Compound & Space group & Case & Method & Remark & Result \\
\hline
InAlAsP & Pmm2 & +1% axial strain in the [100] direction & GW (G0W0 from PBE) & - & calculated minimum direct energy gap 1.528 eV \\
Mo$_2$S$_3$Te & - & 2D sheet & GGA-PBEsol & - & orientationally averaged effective hole mass (harmonic average) 1.834 m₀ \\
InAlB$_2$N$_4$ & R3m & - & PET-MAD-S 1.6 (machine-learned potential) & - & min. optical phonon freq. at Γ (imag. as negative) 96.62 cm⁻¹ \\
HfZrTi$_2$O$_8$ & Pmm2 & - & LDA & - & electron band mass 0.91 m₀ \\
arsenic(III) telluride & - & 2D sheet & WC & - & ionization potential 4.6 eV \\
V$_2$MoReSeS$_7$ & - & 2D sheet & HSEsol & doubtful & ionization potential 6.0 eV \\
Ho$_3$Tb$_5$Ni$_2$Tl$_2$ & F-43m & - & GGA-PBE & - & E$_{form}$ -0.3 eV per atom \\
MnCoPd3Fe3 & Pmm2 & - & SCAN & - & density of states N(E) averaged over approximately E$_F$ ± 0.2 eV 0.627 states/eV per atom; spin polarization around the Fermi energy -53.14 %; largest on-site spin moment 3.973 μB \\